| Compound | Symmetry | Method | Volume per atom [Å³/atom] |
|---|---|---|---|
| TaSiP | P4/nmm | r2SCAN | 15.1 |
| Pb2Be4O7 | P63mc | r2SCAN | 9.7 |
| Be12SiB6 | Cm | r2SCAN | 7.9 |
| WIrGe3 | P-4c2 | r2SCAN+rVV10 | 16.2 |